DFT results

A phosphorus substitutional on oxygen in tetragonal rutile tin(IV) oxide (net charge +3, off-centre P in the optimised geometry, akin to an interstitial with an adjacent vacancy) was studied in DFT-r2SCAN, where its 3rd shortest P–O distance, counting neighbors of P and of its unrelaxed position equals 3.71 angstrom and its radial force constant for the 3rd shortest P–O contact (counting O atoms neighbouring P or its unrelaxed site) equals -0.6 eV/Å².